First-principles data

SrRhCu2Ga4 (R-3m); r2SCAN; ε′(633 nm): -3.5; absorptive part ε2 of the complex permittivity for 633 nm light: 14
Mg5Rh3 (I4/mmm); r2SCAN; ε′(633 nm): -9.7; absorptive part ε2 of the complex permittivity for 633 nm light: 14
Y8NiSe3S4 (R-3m); r2SCAN; ε′(633 nm): -1.9; absorptive part ε2 of the complex permittivity for 633 nm light: 5.6
GaAlBi2 (R3m); r2SCAN+rVV10; ε′(633 nm): 9.2; absorptive part ε2 of the complex permittivity for 633 nm light: 15
NiPtSi2 (P21/m); r2SCAN; ε′(633 nm): 6.6; absorptive part ε2 of the complex permittivity for 633 nm light: 16
Pd2Pt5Cu2 (C2/m); r2SCAN; ε′(633 nm): -19; absorptive part ε2 of the complex permittivity for 633 nm light: 22
Nb2VW3Mo6 (Immm); r2SCAN; ε′(633 nm): -2.6; absorptive part ε2 of the complex permittivity for 633 nm light: 28
Zr2TiAgC (P4/mmm); r2SCAN; ε′(633 nm): 8.0; absorptive part ε2 of the complex permittivity for 633 nm light: 16
La6CoRhPt2 (R3); r2SCAN; ε′(633 nm): -2.6; absorptive part ε2 of the complex permittivity for 633 nm light: 17
SrGa4 (I4/mmm); r2SCAN; ε′(633 nm): 3.0; absorptive part ε2 of the complex permittivity for 633 nm light: 27
BaSrAs2 (Cm); r2SCAN+rVV10; ε′(633 nm): 9.9; absorptive part ε2 of the complex permittivity for 633 nm light: 5.5
AgPtBr2F4 (C2/m); r2SCAN; ε′(633 nm): 3.6; absorptive part ε2 of the complex permittivity for 633 nm light: 2.7
Ba2W2N5 (C2/m); r2SCAN; ε′(633 nm): 9.0; absorptive part ε2 of the complex permittivity for 633 nm light: 4.0
Ag8Zn (I4/mmm); r2SCAN; ε′(633 nm): -19; absorptive part ε2 of the complex permittivity for 633 nm light: 2.0
Hf6ZnBi2 (P-62m); r2SCAN; ε′(633 nm): 5.1; absorptive part ε2 of the complex permittivity for 633 nm light: 23
Pd8InP2 (C2/m); r2SCAN; ε′(633 nm): -4.1; absorptive part ε2 of the complex permittivity for 633 nm light: 17
Ni12CuB5 (Immm); r2SCAN; ε′(633 nm): -9.1; absorptive part ε2 of the complex permittivity for 633 nm light: 22
AuIn2Se4 (I-4); r2SCAN+rVV10; ε′(633 nm): 6.3; absorptive part ε2 of the complex permittivity for 633 nm light: 1.4
MgNiGe (Pnma); r2SCAN; ε′(633 nm): -6.1; absorptive part ε2 of the complex permittivity for 633 nm light: 15
Ca6Ag16P (Im-3m); r2SCAN; ε′(633 nm): -12; absorptive part ε2 of the complex permittivity for 633 nm light: 9.8
CaRuAl4 (Pmma); r2SCAN; ε′(633 nm): 8.9; absorptive part ε2 of the complex permittivity for 633 nm light: 17
SrAg2InSe4 (I-42m); r2SCAN+rVV10; ε′(633 nm): 8.5; absorptive part ε2 of the complex permittivity for 633 nm light: 1.9
La5SiTe4 (I4/m); r2SCAN+rVV10; ε′(633 nm): 4.0; absorptive part ε2 of the complex permittivity for 633 nm light: 5.2
LaPtAl2Ge (I4mm); r2SCAN; ε′(633 nm): 4.7; absorptive part ε2 of the complex permittivity for 633 nm light: 23